First-principles data

According to HSE06@PBE, rhombohedral Sr6Li2SbAsO12 (No. 148) ((11-20)-plane biaxial strain: -1.6%) has a theoretical energy gap of 5.03 eV.